First-principles data

According to DFT (PBEsol), IrAsTe(010) (space group Pca2₁) (12.3 Å thick) has an ionization potential (IP) of 5.03 eV. At the HSE06 hybrid DFT level, SnPb₂S₂Se(11-20) (space group P-3m1) (8.4 Å thick) shows an ionization potential (IP) of 4.80 eV.